{"compound": "Fe2Ge", "space_group": "P-3m1, No. 164", "method": "DFT-r2SCAN", "interband ε2 (3 eV)": 10, "interband ε2 (5 eV)": 8.4}
{"compound": "C13H10N2O4", "space_group": "P-1, No. 2", "method": "r2SCAN+rVV10", "electron density of states mass [m_e]": 4.3, "effective density of conduction states at 300 K [per cm³]": 2.2e+20, "distance to the next conduction band [eV]": 0.28, "hole mass [m_e]": 5.8, "hole density of states mass [m_e]": 7.2, "effective density of valence states at 300 K [per cm³]": 4.9e+20}
{"compound": "ErMn12", "space_group": "I-4m2, No. 119", "method": "DFT-r2SCAN", "electrons per atom (filled shells, Er 5d)": 2.4, "band centre from the Fermi level (filled shells, Er 5d) [eV]": -2.30, "electrons per atom (filled shells, Mn 3d)": 5.6, "band centre from the Fermi level (filled shells, Mn 3d) [eV]": -3.38}
{"compound": "BaGeAs2", "space_group": "I-42d, No. 122", "method": "r2SCAN+rVV10", "formation energy [eV/atom]": -0.72}